Simulation summary

orthorhombic NiTa2Se5, (041) slab, Se (out of 3 Se) termination above Se, a half layer of Ta, Ni, Se, Ta, 3 Se, 2 Se (out of 3 Se) and Se
functional: r2SCAN+rVV10
electron work function: 5.2 eV

β-ZnPd (P4/mmm, no. 123), (100) slab, a half layer of Zn termination above Pd
functional: r²SCAN
electron work function: 4.2 eV

BaCdSb2 (I4/mmm), (105) surface, ending in half a plane of Sb over Cd
functional: r2SCAN+rVV10
electron work function: 3.5 eV

YTiGe (yttrium titanium germanide) (I4/mmm, no. 139), (001) slab, Y termination above Ge
functional: r²SCAN
electron work function: 2.4 eV

Mn2FeB2 (manganese iron boride) (P4/mbm, no. 127), (110) slab, a half layer of B termination above Mn
functional: r²SCAN
electron work function: 4.5 eV

BaPdSi3 (barium palladium silicide) (I4mm, no. 107), (101) slab, a half layer of Ba termination above Si and Pd
functional: r²SCAN
electron work function: 2.3 eV

intermetallic YNi4Al8 (I4/mmm, no. 139), (101) slab, a half layer of Al termination above YNi2Al2
functional: r²SCAN
electron work function: 4.0 eV

intermetallic LaNiZn (P-62m, no. 189), (10-10) slab, Ni termination above La
functional: r²SCAN
electron work function: 3.2 eV